Calculated properties

Crystal  Space group  System  Theory  Remark  Result
gas-phase dissociation Zr(NMe2)3(OSiH3) → Zr(NMe2)2(OSiH3) + NMe2  -  -  PBE0-D3(BJ)//ωB97X-D3(BJ)  not checked against measurements  bond dissociation energy at 0 K 3.64 eV
slab model of the monoclinic Hf₀.₅Zr₀.₅O₂ (110) surface (P21/c, free-standing, 8 cation layers)  -  alternating Hf/Zr planes, 1 extra O in peroxide form per face per 38 Å² cell  r²SCAN on r²SCAN+rVV10 geometries  not checked against measurements  surface energy (mean of both faces, relative to the crystal and free O2 at 0 K) 1.7 J/m²; energy relative to the bulk monoclinic (P21/c) phase and free O2 at 0 K 494.2 meV per cation; energy of the crystal that it was cut from relative to the bulk monoclinic (P21/c) phase 0.3 meV per cation; energy change from the bare film (per O added as a peroxide, taking up O2, negative if favorable) 0.194 eV; magnitude of the difference between its faces' vacuum levels 0.09 eV
α-quartz SiO₂  P3₂21  As_Si-Ga_Si, charge +1, spin 1/2, about C1 symmetry, nucleus: As with 4 O at 1.65 to 1.68 Å, part of the defect, 4.39 Å from the atom with the most spin  HSE06  HSE06, which gave the structure, may spread the hole too far; the isotropic part lacks core polarization; in a test radical the isotropic part was over 25% off the all-electron value  principal ⁷⁵As hyperfine value (smallest in size) -1.68 MHz; principal ⁷⁵As hyperfine value (middle in size) -2.13 MHz; principal ⁷⁵As hyperfine value (largest in size) -2.16 MHz
amorphous InGaZnO4 (cooled at 270 K/ps)  -  18 O atoms (those within 4 Å of the defect) at an O vacancy with one H 3.6 Å away (charge -1; as H on metal; the missing O was bonded to 2 In and 1 Ga; the metals nearest to the vacant site are Zn at 1.5 Å, In at 1.9 Å, Zn at 2.1 Å, Zn at 2.6 Å and Ga at 3.0 Å)  r2SCAN  not checked against measurements; a learned potential made the glass; metals trap two of the electrons, and in HSE06 such forms are almost never as stable as charge +1; includes a lasting rearrangement of the glass; without the cell's charged background, about 0.2 eV higher per unit of positive charge  mean initial-state O 1s binding-energy shift (relative to the same atoms without the defect) 0.01 eV
diamond cubic Si  Fd-3m  S on Si's site next to interstitial C, charge +1, Cs symmetry, local vibrational mode: the 2nd highest of 2  r2SCAN  -  share of the mode's kinetic energy (on the defect's C) 0.80; share of the mode's kinetic energy (on the defect's S) 0.09; share of the mode's kinetic energy (on a Si 1.89 Å from the defect's C) 0.09; share of the mode's kinetic energy (on a Si 1.88 Å from the defect's C) 0.02; angle of the motion from a ⟨111⟩ direction (for the defect's C) 14 degrees
a-InGaZnO (In:Ga:Zn = 4:1:1)  -  O atom (bonded to 3 In and 1 Zn; 3.57 Å from the defect) at an O vacancy holding one H (charge +1; as H on metal; the missing O was bonded to 2 In and 1 Ga; nearest metals Ga at 1.7 Å, In at 2.4 Å, In at 2.6 Å, In at 3.3 Å and In at 3.6 Å)  r2SCAN  not checked against measurements; a learned potential made the glass; without the cell's charged background, about 0.2 eV higher per unit of positive charge; with the core hole its sign may differ  initial-state O 1s binding-energy shift (relative to its element's mean in the defect-free film) 0.11 eV; initial-state O 1s binding-energy shift (relative to the same atom without the defect) -0.04 eV
a-InGaZnO (In:Ga:Zn = 1:2:1)  -  Zn atom (neighbours O at 1.89, 1.97, 1.98 and 2.00 Å; nearest metal Zn at 2.66 Å), non-defective cell, melt-quench realization 7  HSE06 ΔSCF on r²SCAN geometries  not checked against measurements; a learned potential made the glass  core-level Zn 2p binding-energy shift (relative to its element's mean in the defect-free film) 0.15 eV
GaN  -  B_Ga-Ca_Ga, total spin moment of 2 μB in the +1 charge state and 1 μB in the 0 charge state  DD-r²SCAN  the same atoms are lower as another defect; such values missed their lab check  vertical emission energy if radiative (electron capture at charge +1) 2.68 eV; vertical photoionization energy (hole release from charge +1) 1.01 eV
Ta  Im-3m  free-standing 2.96 nm thick (111) film, 31 atomic layers, 300 K, current along [10-1]  PBEsol on rescaled r²SCAN geometries  not checked against measurements; functionals differ widely on its moments  ballistic conductance per width 29.9 G₀/nm; ballistic conductance per cross-sectional area 0.789 ×10¹⁵ S/m²; ratio to the bulk's ballistic conductance per area 0.440; ratio to the bulk's conductivity (at the same constant relaxation time) 0.216
the gas-phase ligand exchange Sc(CH3)Br2 + Al(CH3)3 → Sc(CH3)2Br + Al(CH3)2Br  -  -  ωB97X-D3(BJ)  -  Sc-C distance (new bond in the first product) 2.16 Å; Sc-C Mayer bond order (new bond in the first product) 1.04; Hirshfeld charge on the Sc in the first product 0.74 e; Al-Br distance (new bond in the second product) 2.27 Å; Al-Br Mayer bond order (new bond in the second product) 1.12; Hirshfeld charge on the Al in the second product 0.55 e
a-InGaZnO (In:Ga:Zn = 5:1:6)  -  In atom (bonded to 6 O; 3.46 Å from the defect) at interstitial H (charge -1; as H on metal; nearest metals Zn at 1.6 Å, In at 2.6 Å, Zn at 2.7 Å, Ga at 3.1 Å and Zn at 3.1 Å)  r2SCAN  not checked against measurements; a learned potential made the glass; usually not the lowest form at this charge; includes a lasting rearrangement of the glass; without the cell's charged background, about 0.2 eV higher per unit of positive charge; with the core hole its sign may differ  initial-state In 1s binding-energy shift (relative to its element's mean in the defect-free film) -0.12 eV; initial-state In 1s binding-energy shift (relative to the same atom without the defect) -0.02 eV
Al3Ir  P63/mmc  free-standing 0.6 nm diameter [2-1-10] nanowire, 8 atoms per repeat, as Al6Ir2, 300 K, current along the wire  PBEsol on rescaled r²SCAN geometries  not checked against measurements  ballistic conductance 3.00 G₀; ballistic conductance per cross-sectional area 0.813 ×10¹⁵ S/m²; ratio to the bulk's ballistic conductance per area 3.03; ratio to the bulk's conductivity (at the same constant relaxation time) 3.82